DFT results

crystal	symmetry	system	functional	remark	result
Fe₃O₄	#141	lead incorporated on the iron sublattice (6-fold site), 1 in 12	DFT-LDA	doubtful: the cells may be in different spin or electronic states, so their differences needn't come from the stated change	D(E) averaged from about 0.4 eV below to about 0.4 eV above E_F 1.059 states/eV per atom; spin polarization near the Fermi level -31.04 %; total spin moment per cell 42.83 μ_B; maximum spin magnetic moment on a single atom 3.603 μ_B
HfP₃Rh₆Si	#174	neutral phosphorus-site vacancy, 33-atom cell	DFT (PBEsol)	-	D(E) averaged from about 0.4 eV below to about 0.4 eV above E_F 0.496 states/eV per atom
Al₁₁Ti₄Zn	#99	gallium incorporated on the aluminum sublattice (site 6 of 7), 9.09% Ga	optB86b-vdW	-	D(E) averaged from about 0.4 eV below to about 0.4 eV above E_F 0.362 states/eV per atom
CoSSe	#198	phosphorus incorporated on the sulfur sublattice, 1 in 8	GAM	-	D(E) averaged from about 0.4 eV below to about 0.4 eV above E_F 0.731 states/eV per atom
Si₂Sr	#166	-	HSE06 hybrid DFT	-	D(E) averaged from about 0.4 eV below to about 0.4 eV above E_F 0.122 states/eV per atom
Ca₃In₁₂Sn	#123	-	r2SCAN+rVV10	-	D(E) averaged from about 0.4 eV below to about 0.4 eV above E_F 0.446 states/eV per atom
Mg2LaPt2	I4/mmm	Co substituting for Pt, 1 in 10	SG4	-	D(E) averaged from about 0.4 eV below to about 0.4 eV above E_F 0.523 states/eV per atom
BaGa	#139	neutral interstitial carbon, 64-atom cell	DFT (PBEsol)	-	D(E) averaged from about 0.4 eV below to about 0.4 eV above E_F 0.699 states/eV per atom
C₂N₂Ti₃V	#8	neutral interstitial boron, 32-atom cell	DFT (PBEsol)	-	D(E) averaged from about 0.4 eV below to about 0.4 eV above E_F 0.373 states/eV per atom
HfN₅Ti₃Zr	#160	-	r2SCAN+D3(BJ)-ATM+SOC	-	D(E) averaged from about 0.4 eV below to about 0.4 eV above E_F 0.380 states/eV per atom
Ca₂MgZn₃	#166	neutral zinc self-interstitial, 24-atom cell	DFT (PBEsol)	-	D(E) averaged from about 0.4 eV below to about 0.4 eV above E_F 0.518 states/eV per atom
A15 Cr₃Si	-	niobium incorporated on the chromium sublattice, 1 in 24	HISS	-	D(E) averaged from about 0.4 eV below to about 0.4 eV above E_F 0.405 states/eV per atom
CuNiZr₄	#97	niobium incorporated on the zirconium sublattice, 1 in 16	DFT (PBEsol)	-	D(E) averaged from about 0.4 eV below to about 0.4 eV above E_F 1.136 states/eV per atom
Pt₄Sc₅Sn	#123	-	r2SCAN+SOC	-	D(E) averaged from about 0.4 eV below to about 0.4 eV above E_F 0.588 states/eV per atom
La₄SbSe₃	#139	bismuth incorporated on the antimony sublattice, 1 in 5	HSE06 hybrid DFT	-	D(E) averaged from about 0.4 eV below to about 0.4 eV above E_F 0.441 states/eV per atom
NiPt₃Si₄Zr₂	#115	neutral nickel-site vacancy, 40-atom cell	SOGGA	doubtful: the average over energy may be far from the value at the Fermi level itself, and can even change the other way	D(E) averaged from about 0.4 eV below to about 0.4 eV above E_F 0.373 states/eV per atom